Computed values

When the etch step *Zr + *OH + HF(g) + NH3(g) → *Zr-F + H2O(g) + NH3(g) (HF turning OH into H2O, with NH3 as the proton's relay) on hydroxylated monoclinic ZrO$_2$(-111) carrying 2.3 on-top (terminal) OH, 2.3 bridging OH and 2.3 H$_2$O per square nanometre (1.33 nm² surface cell) is calculated with rev-vdW-DF2//r2SCAN+rVV10 (remark: not checked against measurements; the product is barely a minimum), the ΔE (separated reactants → adsorbed products) is -1.92 eV. When a rhodium-on-magnesium substitution (Rh$_\text{Mg}$) in cubic CdMg$_3$Te$_4$ (#215) (chemically ordered alloy, growth conditions giving the lowest formation energy, Δμ(Rh) = -0.04 eV, Δμ(Mg) = -1.28 eV with respect to elemental Rh and Mg) is calculated with r2SCAN+rVV10 with HSE06 band edges (remark: not checked against measurements), the defect formation energy of the +2 charge state for E$_F$ at the valence band edge is 1.24 eV, the defect formation energy of the +1 charge state for E$_F$ at the valence band edge is 1.42 eV, the defect formation energy of the 0 charge state for E$_F$ at the valence band edge is 2.04 eV, the defect formation energy of the -1 charge state for E$_F$ at the valence band edge is 3.94 eV, the defect formation energy of the -2 charge state for E$_F$ at the valence band edge is 7.08 eV and the defect formation energy E^f for a mid-gap Fermi level is 2.04 eV.